Calculated properties

When CrTi2O6 (I4_1md, No. 109) is calculated with r²SCAN+U (remark: the magnetic order is undecided), the largest site-resolved magnetic moment is 1.95 μB, the magnetization is 0.25 T and the abs((N_↑ − N_↓)/(N_↑ + N_↓)) at E_F is 100 %.
We ran DFT (r2SCAN) on LuNbO3 (Pbca) and found that its volumetric mass density is 8.51 g/cm³, its energy relative to competing phases is -38 meV atom⁻¹ and its atomisation energy per atom is 7.14 eV atom⁻¹.
When V11Mn8Al5 (C2/m, No. 12) is calculated with DFT (r2SCAN), the atomic volume is 14 Å3/atom.
We ran DFT (r2SCAN) on Sc2Re (R-3m, No. 166) and found that its enthalpy of formation is -0.1 eV atom⁻¹.